Simulation summary

With PET-MAD-S 1.6 (machine-learned potential), we obtain for the neutral Vac$_{\mathrm{Cu}}$ defect (next to 4 Al and 8 Pt) in Pt$_5$AgCu$_3$Al$_3$ intermetallic (#10) (relative to the pure elements, supercell of 24 atoms) a ΔE$_f$ of 1.0 eV.
Calculations on the neutral Vac$_{\mathrm{S}}$ defect (next to 3 Nb) in niobium molybdenum sulfide NbMoS$_4$ (#187) (relative to the pure elements, supercell of 24 atoms) with MACE-MPA-0 (machine-learned potential) (remark: doubtful: it includes the strain energy of another functional's geometry) yield a ΔE$_f$ of 2.1 eV.
Calculations on the neutral Vac$_{\mathrm{Ge}}$ defect (next to 1 Ge and 3 Si) in Ge$_2$Si (#156) (24-atom supercell, Ge-rich conditions) with MACE-MPA-0 (machine-learned potential) yield a ΔE$_f$ of 2.0 eV.
With PBEsol, we obtain for the neutral Vac$_{\mathrm{Co}}$ defect in cobalt phosphide Co$_2$P (#139) (+1.5% biaxial (001) strain, 24-atom supercell, Co-rich conditions) a ΔE$_f$ of 1.6 eV.
With revPBE+D3(BJ), we obtain for the neutral Al$_{\mathrm{As}}$ defect (next to 4 Ga) in gallium aluminum arsenide Ga$_2$AlAs$_3$ (#156) (relative to the pure elements, supercell of 24 atoms) (remark: doubtful: it includes the strain energy of another functional's geometry) a ΔE$_f$ of 2.3 eV.
With PBEsol, we obtain for the neutral Vac$_{\mathrm{Sr}}$ defect (9-fold site) in strontium silicide SrSi$_2$ (#62) (24-atom supercell, Si-rich conditions) a ΔE$_f$ of 3.1 eV.
With SevenNet-l3i5 (machine-learned potential), we obtain for the neutral Vac$_{\mathrm{Se}}$ defect (next to 1 Mo and 2 Ti) in Mo$_3$TiS$_4$Se$_4$ (#25) (relative to the pure elements, supercell of 24 atoms) (remark: doubtful: it includes the strain energy of another functional's geometry) a ΔE$_f$ of 1.6 eV.
Calculations on a neutral P-on-Ru antisite in ScRuP (P-62m) (27-atom cell, from the pure elements) with PBEsol yield a ΔE$_f$ of 1.3 eV.
With LDA, we obtain for the neutral Vac$_{\mathrm{Si}}$ defect (next to 1 Ge and 3 Si) in GeSi$_2$ (#156) (24-atom supercell, Ge-rich conditions) (remark: doubtful: it includes the strain energy of another functional's geometry) a ΔE$_f$ of 3.1 eV.
Calculations on the neutral H$_{\mathrm{i}}$ defect in ordered Si$_{1.5}$Ge$_{1.5}$N$_4$ (#146) (relative to the pure elements, supercell of 28 atoms) with MACE-MPA-0 (machine-learned potential) yield a ΔE$_f$ of -0.1 eV.
Calculations on a neutral Zr vacancy in ZrWCB (R3m) (28-atom cell, from the pure elements) with PET-OMat-S (machine-learned potential) yield a ΔE$_f$ of 5.7 eV.
Calculations on a neutral Sn vacancy in SnSi7 (Pmm2) (32-atom cell, Si-rich) with AM05 (remark: doubtful: it includes the strain energy of another functional's geometry) yield a ΔE$_f$ of 3.2 eV.
With PBE, we obtain for the neutral Vac$_{\mathrm{O}}$ defect (next to 1 Al) in scandium bismuth aluminum oxide ScBi$_2$AlO$_6$ (#146) (relative to the pure elements, supercell of 30 atoms) a ΔE$_f$ of 4.3 eV.
With PBE, we obtain for the neutral Li$_{\mathrm{i}}$ defect in Cd$_6$S$_5$Te (#156) (relative to the pure elements, supercell of 36 atoms) (remark: doubtful: it includes the strain energy of another functional's geometry) a ΔE$_f$ of -0.1 eV.
Calculations on the neutral Vac$_{\mathrm{Sc}}$ defect in Sc$_2$BC$_2$ (#139) (relative to the pure elements, supercell of 25 atoms) with PBEsol yield a ΔE$_f$ of 5.4 eV.
Calculations on the neutral Ga$_{\mathrm{Sc}}$ defect in scandium aluminum gallium nitride Sc$_3$Al$_2$GaN$_6$ (#146) (relative to the pure elements, supercell of 24 atoms) with PBE yield a ΔE$_f$ of 2.3 eV.